| Formula | Symmetry | Theory | Formation enthalpy [eV per atom] |
|---|---|---|---|
| LiMn5Br12 | C2/m | r2SCAN+U+rVV10 | -1.23 |
| Pb5SeS4 | C2/m | r2SCAN+rVV10 | -0.67 |
| Cu2CmO4 | I41/a | r2SCAN | -1.79 |
| K2MgSnO4 | I-4 | r2SCAN | -2.03 |
| RbH2ICl8 | P-1 | r2SCAN+rVV10 | -0.75 |
| MgTi3C | Pm-3m | r2SCAN | -0.39 |
| Rb8IBr4Cl3 | R-3m | r2SCAN+rVV10 | -2.04 |
| BaCdZn2F8 | P-1 | r2SCAN | -2.90 |
| Cu2ZnSbS4 | I-42m | r2SCAN | -0.40 |
| Ba5Mn3O12Cl | P63/m | r2SCAN+U | -2.50 |
| Ba5Os3O15Cl | P63cm | r2SCAN | -2.15 |
| K3Gd3P4S16 | C2/c | r2SCAN+rVV10 | -1.26 |
| CsBe2Br5 | C2 | r2SCAN+rVV10 | -1.42 |
| CaCo4Sn6 | I-42m | r2SCAN | -0.11 |
| YTa2Co9 | R-3m | r2SCAN | -0.06 |
| K2Pt(NO2)3Cl3 | P21/m | r2SCAN | -0.89 |